Computed values

r2SCAN gives Hf-site W in monoclinic hafnium(IV) oxide (space group P21/c) (ground-state configuration in each charge state) (remark: not checked against measurements) a lowest principal elastic dipole moment at charge +2 and E_F = E_v (positive sign: defect expands the lattice) of -12.3 eV, an intermediate principal value of the force dipole tensor (elastic dipole, positive for dilation of the crystal) in the +2 charge state, E_F at the valence band top of -4.6 eV and a largest elastic dipole eigenvalue at charge +2, Fermi energy at the valence-band maximum (positive if the lattice expands) of -2.0 eV. HSE06 gives Os on Al's site in wurtzite AlN (space group P63mc) (in its lowest form at each charge) (remark: not checked against measurements) a lowest principal elastic dipole moment at charge +1 and E_F = E_v (positive sign: defect expands the lattice) of 4.1 eV, an intermediate principal value of the force dipole tensor (elastic dipole, positive for dilation of the crystal) in the +1 charge state, E_F at the valence band top of 4.1 eV and a largest elastic dipole eigenvalue at charge +1, Fermi energy at the valence-band maximum (positive if the lattice expands) of 5.6 eV. DD-r2SCAN gives La-site Ge adjacent to a missing O atom in hexagonal lanthanum sesquioxide (ground-state configuration in each charge state) (remark: not checked against measurements) a lowest principal elastic dipole moment at charge -1 and E_F = E_v (positive sign: defect expands the lattice) of 2.1 eV, an intermediate principal value of the force dipole tensor (elastic dipole, positive for dilation of the crystal) in the -1 charge state, E_F at the valence band top of 4.4 eV and a largest elastic dipole eigenvalue at charge -1, Fermi energy at the valence-band maximum (positive if the lattice expands) of 6.8 eV. r2SCAN predicts that a substitutional Au atom in elemental silicon (ground-state configuration in each charge state) (remark: the spin is unsure) has a lowest principal elastic dipole moment at charge +1 and E_F = E_v (positive sign: defect expands the lattice) of -3.0 eV, an intermediate principal value of the force dipole tensor (elastic dipole, positive for dilation of the crystal) in the +1 charge state, E_F at the valence band top of -3.0 eV and a largest elastic dipole eigenvalue at charge +1, Fermi energy at the valence-band maximum (positive if the lattice expands) of 10.6 eV. HSEsol predicts that interstitial O next to interstitial O in bixbyite In2O3 (space group Ia-3) (in its lowest form at each charge) (remark: the supercell may bias an open shell's anisotropy; not checked against measurements) has a lowest principal elastic dipole moment at charge +1 and E_F = E_v (positive sign: defect expands the lattice) of 13.7 eV, an intermediate principal value of the force dipole tensor (elastic dipole, positive for dilation of the crystal) in the +1 charge state, E_F at the valence band top of 19.6 eV and a largest elastic dipole eigenvalue at charge +1, Fermi energy at the valence-band maximum (positive if the lattice expands) of 25.5 eV. DD-r2SCAN predicts that Zn on Cu's site in Cu2O (space group Pn-3m) (in its lowest form at each charge) (remark: the supercell may bias an open shell's anisotropy; not checked against measurements) has a lowest eigenvalue of the elastic dipole tensor in charge state 0 (positive for lattice expansion) of 0.9 eV, a middle principal value of the elastic dipole tensor P_ij at q = 0 (positive = expands the crystal) of 1.7 eV and a largest principal value of the elastic dipole tensor in charge state 0 (positive for lattice expansion) of 2.8 eV. r2SCAN gives O-site C adjacent to Ga-site Li in beta-gallium sesquioxide (space group C2/m) (ground-state configuration in each charge state) (remark: not checked against measurements) a lowest principal elastic dipole moment at charge +2 and E_F = E_v (positive sign: defect expands the lattice) of 3.6 eV, an intermediate principal value of the force dipole tensor (elastic dipole, positive for dilation of the crystal) in the +2 charge state, E_F at the valence band top of 10.6 eV and a largest elastic dipole eigenvalue at charge +2, Fermi energy at the valence-band maximum (positive if the lattice expands) of 21.2 eV. r2SCAN predicts that O-site C adjacent to the H interstitial in monoclinic zirconium(IV) oxide (space group P21/c) (ground-state configuration in each charge state) (remark: not checked against measurements) has a lowest principal elastic dipole moment at charge -1 and E_F = E_v (positive sign: defect expands the lattice) of 5.5 eV, an intermediate principal value of the force dipole tensor (elastic dipole, positive for dilation of the crystal) in the -1 charge state, E_F at the valence band top of 9.4 eV and a largest elastic dipole eigenvalue at charge -1, Fermi energy at the valence-band maximum (positive if the lattice expands) of 12.1 eV. r2SCAN gives the W interstitial in α-aluminum(III) oxide (ground-state configuration in each charge state) (remark: the supercell may bias an open shell's anisotropy; not checked against measurements) a lowest principal elastic dipole moment at charge +2 and E_F = E_v (positive sign: defect expands the lattice) of 28.1 eV, an intermediate principal value of the force dipole tensor (elastic dipole, positive for dilation of the crystal) in the +2 charge state, E_F at the valence band top of 28.1 eV and a largest elastic dipole eigenvalue at charge +2, Fermi energy at the valence-band maximum (positive if the lattice expands) of 46.9 eV. r2SCAN gives In-site Al adjacent to a missing In atom in indium monophosphide (at the lowest point of the migration energy curve) (remark: this method missed its lab check) a lowest principal elastic dipole moment at charge -3 and E_F = E_v (positive sign: defect expands the lattice) of -13.9 eV, an intermediate principal value of the force dipole tensor (elastic dipole, positive for dilation of the crystal) in the -3 charge state, E_F at the valence band top of -13.4 eV and a largest elastic dipole eigenvalue at charge -3, Fermi energy at the valence-band maximum (positive if the lattice expands) of -12.3 eV. r2SCAN gives N-site P in gallium mononitride (ground-state configuration in each charge state) (remark: not checked against measurements) a lowest eigenvalue of the elastic dipole tensor in charge state 0 (positive for lattice expansion) of 17.4 eV, a middle principal value of the elastic dipole tensor P_ij at q = 0 (positive = expands the crystal) of 17.4 eV and a largest principal value of the elastic dipole tensor in charge state 0 (positive for lattice expansion) of 18.4 eV. PBEsol predicts that the B interstitial in zircon-type hafnium(IV) silicate (at the lowest point of the migration energy curve) (remark: not checked against measurements) has a lowest principal elastic dipole moment at charge +3 and E_F = E_v (positive sign: defect expands the lattice) of 3.5 eV, an intermediate principal value of the force dipole tensor (elastic dipole, positive for dilation of the crystal) in the +3 charge state, E_F at the valence band top of 8.0 eV and a largest elastic dipole eigenvalue at charge +3, Fermi energy at the valence-band maximum (positive if the lattice expands) of 12.4 eV. PBEsol predicts that interstitial Ti in 4H-SiC (space group P63mc) (in the lowest form on its migration path) (remark: the supercell may bias an open shell's anisotropy; not checked against measurements) has a lowest principal elastic dipole moment at charge +2 and E_F = E_v (positive sign: defect expands the lattice) of 6.5 eV, an intermediate principal value of the force dipole tensor (elastic dipole, positive for dilation of the crystal) in the +2 charge state, E_F at the valence band top of 22.2 eV and a largest elastic dipole eigenvalue at charge +2, Fermi energy at the valence-band maximum (positive if the lattice expands) of 22.2 eV. HSE06 gives Ga-site Al adjacent to the F interstitial in indium gallium zinc oxide (space group P2/m) (ordered cations, ground-state configuration in each charge state) (remark: not checked against measurements) a lowest principal elastic dipole moment at charge -1 and E_F = E_v (positive sign: defect expands the lattice) of -1.6 eV, an intermediate principal value of the force dipole tensor (elastic dipole, positive for dilation of the crystal) in the -1 charge state, E_F at the valence band top of 6.6 eV and a largest elastic dipole eigenvalue at charge -1, Fermi energy at the valence-band maximum (positive if the lattice expands) of 11.9 eV. r2SCAN gives Hf-site Zn in ordered Hf0.5Zr0.5O2 (space group Pc) (ordered alloy, ground-state structure in each charge state) (remark: a doubtful state; not checked against measurements) a lowest eigenvalue of the elastic dipole tensor in charge state 0 (positive for lattice expansion) of -0.8 eV, a middle principal value of the elastic dipole tensor P_ij at q = 0 (positive = expands the crystal) of 6.4 eV and a largest principal value of the elastic dipole tensor in charge state 0 (positive for lattice expansion) of 11.6 eV. r2SCAN predicts that N-site F adjacent to a missing N atom in titanium(III) nitride (at the lowest point of the migration energy curve) (remark: a rival form or path lies close; not checked against measurements) has an algebraically smallest eigenvalue of P_ij, the elastic dipole tensor (positive if the crystal expands) of 5.4 eV, a middle principal value of the elastic dipole tensor P_ij (positive = expands the crystal) of 7.3 eV and an elastic dipole tensor, max. principal value (> 0 for expansion) of 7.9 eV. HSEsol predicts that In-site Si adjacent to a missing Ga atom in CuAu-I ordered In0.5Ga0.5As (ordered alloy, ground-state structure in each charge state) (remark: not checked against measurements) has a lowest principal elastic dipole moment at charge -2 and E_F = E_v (positive sign: defect expands the lattice) of -15.1 eV, an intermediate principal value of the force dipole tensor (elastic dipole, positive for dilation of the crystal) in the -2 charge state, E_F at the valence band top of -13.8 eV and a largest elastic dipole eigenvalue at charge -2, Fermi energy at the valence-band maximum (positive if the lattice expands) of -10.8 eV. r2SCAN gives Ta on Si's site in zinc-blende SiGe (space group F-43m) (an ordered alloy, in its lowest form at each charge) (remark: not checked against measurements) a lowest eigenvalue of the elastic dipole tensor in charge state 0 (positive for lattice expansion) of 3.9 eV, a middle principal value of the elastic dipole tensor P_ij at q = 0 (positive = expands the crystal) of 5.8 eV and a largest principal value of the elastic dipole tensor in charge state 0 (positive for lattice expansion) of 7.3 eV. DD-r2SCAN gives a substitutional As atom adjacent to a substitutional N atom in diamond (carbon) (ground-state configuration in each charge state) a lowest principal elastic dipole moment at charge +1 and E_F = E_v (positive sign: defect expands the lattice) of 25.3 eV, an intermediate principal value of the force dipole tensor (elastic dipole, positive for dilation of the crystal) in the +1 charge state, E_F at the valence band top of 30.4 eV and a largest elastic dipole eigenvalue at charge +1, Fermi energy at the valence-band maximum (positive if the lattice expands) of 53.4 eV. r2SCAN gives Sn on Si's site in beta-Si3N4 (space group P63/m) (in its lowest form at each charge) (remark: not checked against measurements) a lowest eigenvalue of the elastic dipole tensor in charge state 0 (positive for lattice expansion) of 16.1 eV, a middle principal value of the elastic dipole tensor P_ij at q = 0 (positive = expands the crystal) of 19.4 eV and a largest principal value of the elastic dipole tensor in charge state 0 (positive for lattice expansion) of 20.3 eV. HSE06 predicts that Ge-site As in rutile germanium(IV) oxide (ground-state configuration in each charge state) (remark: not checked against measurements) has a lowest principal elastic dipole moment at charge -1 and E_F = E_v (positive sign: defect expands the lattice) of 10.9 eV, an intermediate principal value of the force dipole tensor (elastic dipole, positive for dilation of the crystal) in the -1 charge state, E_F at the valence band top of 20.5 eV and a largest elastic dipole eigenvalue at charge -1, Fermi energy at the valence-band maximum (positive if the lattice expands) of 22.8 eV.